When a free-standing (100) slab, 1.73 nm thick, of cobalt metal in Fm-3m (10 monolayers, 300 K, transport along [011]) is calculated with DFT (PBEsol) (remark: not checked against measurements), the ballistic conductance per unit width at E − EF = -0.2 eV is 31.3 G₀/nm, the ballistic conductance per unit width at E − EF = -0.1 eV is 31.7 G₀/nm, the ballistic conductance per unit width at E − EF = +0.1 eV is 32.9 G₀/nm and the ballistic conductance per unit width at E − EF = +0.2 eV is 33.5 G₀/nm. When Ni(dmap)2 adsorbed on Ni/Si-terminated NiSi(111) precovered with 2.6 Si per nm² (1.54 nm² cell, dmap: 1-dimethylamino-2-propoxide) is calculated with rev-vdW-DF2, the shortest adsorbate-to-substrate O–Si bond distance is 1.78 Å, the adsorbate C–C bond length is 1.52 Å, the max. Ni-O bond length (adsorbate) is 1.96 Å, the max. C-O bond length (adsorbate) is 1.47 Å, the max. Ni-N bond length (adsorbate) is 1.97 Å and the max. C-N bond length (adsorbate) is 1.50 Å. When the gas-phase addition MoO2Cl2 + SiH4 → Mo(SiH3O)(OH)Cl2 is calculated with ωB97M-V//ωB97X-D3(BJ) (remark: not checked against measurements), the ΔH‡(298 K) relative to separated reactants on the singlet surface is 177.6 kJ/mol. We ran r2SCAN+rVV10 on a free-standing (011) film of 4 cation layers cut from polar orthorhombic (Pca21) ZrO2 (polar axis c, with 3 H2O taken up on each face and 1 × (H⁺ taken off on the positive face and H⁺ added on the negative face) per 38 Å² cell) (remark: not checked against measurements; rough, as the bare film leaves this phase) and found that its reaction energy per cell of the bare film taking up H2O (negative when exothermic) is -7.219 eV.